cubic TiZr3O8 (P-43m), +1.6% biaxial strain in the (001) plane
functional: DFT-PBEsol
static dielectric constant: 32.2

TiW4 (R-3m)
functional: DFT (LDA)
volume: 15.2 Å³/atom